Simulation summary

Within r²SCAN, RuSi in Pm-3m (under a constant hydrostatic pressure of 4 GPa, in tension along [111], other stresses relaxed, stress and strain counted from the hydrostatic state) (remark: past the first instability in r2SCAN) is found to have a shortest Ru–Si bond length at peak stress among bonds present in the unstrained crystal of 2.46 Å, a d_max(Ru–Si) at peak stress over pairs that are neighbors at zero strain of 3.08 Å, a smallest ruthenium–ruthenium separation at maximum stress between atoms that were neighbours at zero strain of 3.03 Å, a longest Ru–Ru bond length at peak stress (bonds as defined in the unstrained crystal) of 3.03 Å, a smallest silicon–silicon separation at maximum stress between atoms that were neighbours at zero strain of 3.03 Å and a longest Si–Si bond length at peak stress (bonds as defined in the unstrained crystal) of 3.03 Å.

interstitial H in non-crystalline In-Ge oxide of metal ratio In:Ge = 5:1 (structure 5, 155 atoms per cell) was studied in HSE06 (relaxed in HSE06) (remark: a learned potential made the glass; the activation energy is too high, to judge by measurements on In-Ga-Zn oxides), where its long-range E_m from the lowest-energy site in the +1 charge state equals 1.13 eV.